Simulation summary

Task: estimate the HSE06 + SOC result for conduction electrons in HfTiS4 [C2/m, No. 12].
Answer: largest ratio of power factor to scattering time at 300 K 19 ×10¹⁰ W/(m K² s), largest ratio of power factor to scattering time at 600 K 54 ×10¹⁰ W/(m K² s) and largest ratio of power factor to scattering time at 900 K 87 ×10¹⁰ W/(m K² s)

Task: estimate the r2SCAN+U result for Ba2CeTaO6 [C2/m].
Answer: volume 16 Å³ per atom

Task: estimate the r2SCAN + SOC result for conduction electrons in As2S5 [C2/c, No. 15].
Answer: largest ratio of power factor to scattering time at 300 K 19 ×10¹⁰ W/(m K² s), largest ratio of power factor to scattering time at 600 K 31 ×10¹⁰ W/(m K² s) and largest ratio of power factor to scattering time at 900 K 40 ×10¹⁰ W/(m K² s)

Task: estimate the r2SCAN+rVV10 result for AgInGeSe4 [I-4, No. 82] (absolute temperature 300 K).
Answer: phononic part of the thermal conductivity 2.3 W/(m K), κL (isotopically pure) 2.3 W/(m K), κ_lat (grain size 100 nm) 1.3 W/(m K), lattice thermal diffusivity (D_lat) 1.5 mm²/s, CV 1.52 MJ/(m³ K) and specific-heat-weighted anharmonic phonon linewidth in percent of frequency 1.9